Simulation summary

formula & space group & case & method & surface energy [J/m²] \\
\hline
Sc3Rh2(0001) surface & P-3m1 & 16.6 Å thick layer & r2SCAN meta-GGA & 1.03 \\